* amorphous In-Ga-Zn oxide (In:Ga:Zn = 2:3:1), Ga atom (bonded to 4 O; 3.89 Å from the defect) at an O vacancy with one H 2.6 Å away (charge -1; as H on metal; the missing O was bonded to 3 In; the metals nearest to the vacant site are In at 1.5 Å, In at 2.0 Å, In at 2.3 Å, Ga at 3.1 Å and Zn at 3.2 Å): HSE06 on r2SCAN geometries (remark: such values missed their lab check; a learned potential made the glass; metals trap two of the electrons, and in HSE06 such forms are almost never as stable as charge +1) quadrupole coupling C_Q of ⁷¹Ga 8.3 MHz
* amorphous oxide with a metal composition of In:Ga:Zn = 1:4:1, Ga atom (bonded to 5 O at 1.85 to 2.04 Å), sample 5, generated by quenching, no defect introduced: r2SCAN with semicore states (remark: such values missed their lab check; a learned potential made the glass) quadrupole coupling C_Q of ⁷¹Ga -15.1 MHz
* non-crystalline Ga-Zn oxide of metal composition Ga:Zn = 2:1, Ga atom (bonded to 4 O; 3.71 Å from the defect) at interstitial H (charge -1; as H on metal; nearest metals Ga at 1.6 Å, Zn at 1.8 Å, Ga at 2.9 Å, Ga at 3.2 Å and Zn at 3.2 Å): LAK on r2SCAN geometries (remark: such values missed their lab check; a learned potential made the glass; usually not the lowest form at this charge) quadrupole coupling C_Q of ⁷¹Ga 11.3 MHz
* non-crystalline Ga-Zn oxide of metal composition Ga:Zn = 5:1, Ga atom (bonded to 4 O; 3.83 Å from the defect) at an O vacancy holding one H (charge -1; as H on metal; the missing O was bonded to 3 Ga; nearest metals Ga at 1.5 Å, Ga at 1.5 Å, Ga at 1.8 Å, Ga at 3.3 Å and Ga at 3.5 Å): LAK on r2SCAN geometries (remark: such values missed their lab check; a learned potential made the glass; metals trap two of the electrons) quadrupole coupling C_Q of ⁷¹Ga -16.4 MHz
* non-crystalline In-Ga oxide of metal composition In:Ga = 1:5, Ga atom (bonded to 5 O; 3.99 Å from the defect) at an O vacancy holding two H (charge +2; as one H on metal and a hydroxyl; the missing O was bonded to 3 Ga; nearest metals Ga at 1.8 Å, Ga at 2.1 Å, Ga at 2.1 Å, Ga at 3.1 Å and Ga at 3.6 Å): LAK on r2SCAN geometries (remark: such values missed their lab check; a learned potential made the glass; the sign means little, as η is near 1) quadrupole coupling C_Q of ⁷¹Ga -12.6 MHz
* amorphous oxide with a metal composition of In:Ga:Zn = 1:2:1, Ga atom (bonded to 4 O at 1.82 to 1.89 Å) (the highest in coupling of 3 such), sample 6, generated by quenching, no defect introduced: LAK on r2SCAN geometries (remark: such values missed their lab check; a learned potential made the glass) quadrupole coupling C_Q of ⁷¹Ga 24.2 MHz
* amorphous InGaZnO4 of low density (5.24 g/cm³), Ga atom (bonded to 4 O; 3.68 Å from the defect) at an O vacancy with one H 4.2 Å away (charge -1; as H on metal; the missing O was bonded to 2 In and 1 Zn; the metals nearest to the vacant site are In at 1.6 Å, In at 1.8 Å, Zn at 2.2 Å, Zn at 2.6 Å and In at 3.4 Å): LAK on r2SCAN geometries (remark: such values missed their lab check; a learned potential made the glass; metals trap two of the electrons, and in HSE06 such forms are almost never as stable as charge +1; the sign means little, as η is near 1) quadrupole coupling C_Q of ⁷¹Ga -7.6 MHz
* non-crystalline Ga-Zn oxide of metal composition Ga:Zn = 1:1, Ga atom (bonded to 4 O at 1.80 to 1.86 Å), sample 5, generated by quenching, no defect introduced: LAK on r2SCAN geometries (remark: such values missed their lab check; a learned potential made the glass) quadrupole coupling C_Q of ⁷¹Ga -9.7 MHz
* amorphous oxide with a metal composition of In:Ga:Zn = 3:2:1, Ga atom (bonded to 5 O; 3.77 Å from the defect) at interstitial H (charge -1; as H on metal; nearest metals In at 1.8 Å, Ga at 2.5 Å, Zn at 2.7 Å, In at 3.0 Å and Ga at 3.1 Å): LAK on r2SCAN geometries (remark: such values missed their lab check; a learned potential made the glass; usually not the lowest form at this charge) quadrupole coupling C_Q of ⁷¹Ga -18.9 MHz
* Ga2O3 (amorphous), Ga atom (bonded to 5 O; 2.87 Å from the defect) at an O vacancy holding one H (charge +1; as H on metal; the missing O was bonded to 3 Ga; nearest metals Ga at 1.7 Å, Ga at 1.9 Å, Ga at 2.8 Å, Ga at 2.9 Å and Ga at 3.2 Å): LAK on r2SCAN geometries (remark: such values missed their lab check; a learned potential made the glass) quadrupole coupling C_Q of ⁷¹Ga -16.8 MHz
* amorphous In-Ga-Zn oxide (In:Ga:Zn = 1:3:6), Ga atom (bonded to 4 O; 3.38 Å from the defect) at an O vacancy holding two H (charge 0; as two H on metals; the missing O was bonded to 1 Ga and 3 Zn; nearest metals Ga at 1.6 Å, Zn at 2.1 Å, Zn at 2.2 Å, Zn at 2.7 Å and Zn at 3.4 Å): HSE06 on r2SCAN geometries (remark: such values missed their lab check; a learned potential made the glass) quadrupole coupling C_Q of ⁷¹Ga -10.1 MHz
* non-crystalline In-Ga oxide of metal composition In:Ga = 1:1, Ga atom (bonded to 5 O; 3.74 Å from the defect) at an O vacancy with one H 3.2 Å away (charge -1; as H on metal; the missing O was bonded to 3 In and 1 Ga; the metals nearest to the vacant site are Ga at 1.7 Å, In at 1.8 Å, In at 2.5 Å, Ga at 3.6 Å and Ga at 3.7 Å): DFT (r2SCAN) (remark: such values missed their lab check; a learned potential made the glass; metals trap two of the electrons, and in HSE06 such forms are almost never as stable as charge +1) quadrupole coupling C_Q of ⁷¹Ga 12.7 MHz, field-gradient asymmetry η 0.57
* amorphous oxide with a metal composition of In:Ga:Zn = 2:1:2, Ga atom (bonded to 4 O at 1.82 to 1.88 Å) (the lower in coupling of 2 such), sample 5, generated by quenching, no defect introduced: LAK on r2SCAN geometries (remark: such values missed their lab check; a learned potential made the glass) quadrupole coupling C_Q of ⁷¹Ga 15.8 MHz
* non-crystalline In-Ga oxide of metal composition In:Ga = 3:1, Ga atom (bonded to 4 O; 3.65 Å from the defect) at an O vacancy holding one H (charge -1; as H on metal; the missing O was bonded to 2 In and 2 Ga; nearest metals Ga at 1.8 Å, In at 2.3 Å, In at 2.6 Å, Ga at 3.4 Å and Ga at 3.5 Å): HSE06 on r2SCAN geometries (remark: such values missed their lab check; a learned potential made the glass; the structure isn't a minimum in HSE06; it may ionize in a larger cell; metals trap two of the electrons, and in HSE06 such forms are almost never as stable as charge +1; includes a lasting rearrangement of the glass) quadrupole coupling C_Q of ⁷¹Ga 22.8 MHz
* amorphous In-Ga oxide (In:Ga = 1:2), Ga atom (bonded to 4 O; 3.55 Å from the defect) at an O vacancy (charge +2; the missing O was bonded to 2 In and 1 Ga; nearest metals Ga at 2.2 Å, In at 2.5 Å, Ga at 2.5 Å, In at 2.9 Å and In at 3.5 Å): LAK on r2SCAN geometries (remark: such values missed their lab check; a learned potential made the glass) quadrupole coupling C_Q of ⁷¹Ga 18.4 MHz
* amorphous oxide with a metal composition of In:Ga:Zn = 1:1:4, Ga atom (bonded to 4 O; 2.88 Å from the defect) at interstitial H (charge -1; as a hydroxyl; nearest metals Zn at 2.3 Å, Zn at 2.5 Å, Zn at 2.5 Å, Zn at 2.6 Å and Ga at 2.9 Å): DFT (r2SCAN) (remark: such values missed their lab check; a learned potential made the glass; it may ionize in a larger cell; metals trap two of the electrons, and in HSE06 such forms are almost never as stable as charge +1; includes a lasting rearrangement of the glass) quadrupole coupling C_Q of ⁷¹Ga 26.8 MHz, field-gradient asymmetry η 0.61
* non-crystalline Ga-Zn oxide of metal composition Ga:Zn = 1:5, Ga atom (bonded to 5 O; 3.85 Å from the defect) at interstitial H (charge -1; as H on metal; nearest metals Zn at 1.6 Å, Zn at 1.7 Å, Zn at 2.5 Å, Zn at 3.0 Å and Ga at 3.0 Å): LAK on r2SCAN geometries (remark: such values missed their lab check; a learned potential made the glass; usually not the lowest form at this charge; includes a lasting rearrangement of the glass; the sign means little, as η is near 1) quadrupole coupling C_Q of ⁷¹Ga 21.7 MHz
* amorphous oxide with a metal composition of In:Ga:Zn = 1:1:2, Ga atom (with a share of the trapped electrons; neighbours O at 1.86, 1.94 and 2.00 Å; nearest metal Zn at 2.47 Å; 1.85 Å from the defect) at an O vacancy (charge 0; the missing O was bonded to 2 Ga and 1 Zn; nearest metals Zn at 1.5 Å, Ga at 1.8 Å, Ga at 2.1 Å, Zn at 3.1 Å and Zn at 3.3 Å): LAK on r2SCAN geometries (remark: such values missed their lab check; a learned potential made the glass; includes a lasting rearrangement of the glass) quadrupole coupling C_Q of ⁷¹Ga -20.8 MHz, field-gradient asymmetry η 0.22
* amorphous In-Ga oxide (In:Ga = 2:1), Ga atom (bonded to 4 O; 3.68 Å from the defect) at interstitial H (charge +1; as a hydroxyl; nearest metals In at 2.5 Å, In at 2.7 Å, Ga at 2.7 Å, In at 2.7 Å and In at 2.9 Å): DFT (r2SCAN) (remark: such values missed their lab check; a learned potential made the glass) quadrupole coupling C_Q of ⁷¹Ga 23.9 MHz, field-gradient asymmetry η 0.57
* amorphous oxide with a metal composition of In:Ga:Zn = 5:1:3, Ga atom (bonded to 4 O; 3.70 Å from the defect) at an O vacancy with one H 2.4 Å away (charge -1; as H on metal; the missing O was bonded to 2 In, 1 Ga and 1 Zn; the metals nearest to the vacant site are In at 1.5 Å, In at 1.8 Å, Zn at 2.6 Å, Ga at 2.9 Å and Zn at 3.7 Å): LAK on r2SCAN geometries (remark: such values missed their lab check; a learned potential made the glass; it may ionize in a larger cell; metals trap two of the electrons, and in HSE06 such forms are almost never as stable as charge +1) quadrupole coupling C_Q of ⁷¹Ga -8.6 MHz
* amorphous oxide with a metal composition of In:Ga:Zn = 1:3:2, Ga atom (bonded to 4 O; 3.04 Å from the defect) at an O vacancy (charge 0; the missing O was bonded to 1 In and 2 Ga; nearest metals Ga at 1.6 Å, Ga at 1.8 Å, In at 2.5 Å, Ga at 3.0 Å and Zn at 3.2 Å): DFT (r2SCAN) (remark: such values missed their lab check; a learned potential made the glass) quadrupole coupling C_Q of ⁷¹Ga 18.6 MHz, field-gradient asymmetry η 0.59
* amorphous oxide with a metal composition of In:Ga:Zn = 3:1:1, Ga atom (bonded to 4 O; 3.29 Å from the defect) at an O vacancy (charge +2; the missing O was bonded to 2 In and 1 Ga; nearest metals Ga at 1.7 Å, In at 2.1 Å, In at 2.3 Å, In at 3.2 Å and Ga at 3.3 Å): LAK on r2SCAN geometries (remark: such values missed their lab check; a learned potential made the glass) quadrupole coupling C_Q of ⁷¹Ga -25.1 MHz